Computed values

According to DFT (r2SCAN), CaCoMgS4Sn (space group #11) has an E_form of -1.19 eV atom⁻¹.
At the DFT (r2SCAN) level, BFeRe2 (space group #194) shows an E_form of -0.02 eV atom⁻¹.
At the r2SCAN+rVV10 level, RuIrO5 (space group P-1) shows a theoretical bandgap energy of 0.00 eV.
At the DFT (r2SCAN) level, Sr2Ge2Si (space group I4122) shows a theoretical bandgap energy of 0.00 eV.
According to PET-MAD, harmonic, on a structure that the potential relaxed and DFT didn't, N2O6Ti (space group #1) has a lowest Γ-point optical phonon frequency from a machine-learned potential (negative if imaginary) of -29 cm-1, an ω_max(Γ) (MLIP, no LO-TO splitting) of 2420 cm-1, a lowest phonon frequency at cell-doubling wavevectors from a machine-learning potential (negative if imaginary) of -30 cm-1, an imaginary soft-mode frequency from an ML potential (most negative value, 0 if none) of -30 cm-1 and a highest phonon wavenumber calculated with a machine-learning force field of 2423 cm-1.
At the hybrid DFT (HSE06) level, Al2As3In (space group #44) shows a theoretical minimum direct energy gap of 1.89 eV, a ρ_calc of 4.43 g/cm3 and a formation energy with respect to competing phases of 6 meV per atom.
According to r2SCAN+rVV10, CuNO6W (space group #2) has an E_form of -1.19 eV atom⁻¹.
According to DFT (r2SCAN), Fe2Lu2ScSi3 (space group #63) has a shear modulus G of 75.2 GPa and an E of 182 GPa.
At the hybrid DFT (HSE06) level, Co3S4 (space group Fd-3m) shows a theoretical minimum direct energy gap of 2.10 eV.
At the r2SCAN+U level, Cu2FeO7Rh3 (space group #160) shows an average volume per atom of 11.5 Å^3/atom.
At the DFT (r2SCAN) level, Fe4Ir9Rh3 (space group #123) shows a shear modulus G of 155 GPa and an E of 395 GPa.
At the DFT (r2SCAN) level, the (0001) surface plane of Cr2F9InO3W2 (space group #155) (remark: perhaps lowered by a distortion) shows a surface energy of 0.84 J m⁻².
According to DFT (r2SCAN), the (1 1 0) surface plane of beta-GeTa3 has a surface energy of 2.07 J m⁻².
According to PBEsol+DMFT at 600 K, paramagnetic, Gd3O7Ru (space group #36) has a maximum DMFT instantaneous local moment √⟨m_z²⟩ of 2.65 Bohr magnetons, a maximum persistent local magnetic moment along one axis in the paramagnetic state (DMFT) of 2.32 Bohr magnetons and a DMFT band gap in the paramagnetic phase of 0.9 eV.
According to r2SCAN+U+rVV10, Nb2VO7 (space group Cc) (remark: the magnetic order is undecided) has a largest atomic magnetic moment of 0.78 Bohr magnetons, a saturation magnetic polarisation Js of 0.10 T and an E(lowest non-FM order) − E(FM) of 0.0 meV per magnetic atom.
At the DFT (r2SCAN) level, MgSc2S4 (magnesium scandium sulfide) (space group #227) shows an E_form of -2.06 eV atom⁻¹.